crystal, symmetry, method, ΔEf [eV per atom]
Ba2SnF6, Immm, MS0, -3.3
In2MgCaI6, "Pm, #6", rVV10, -1.3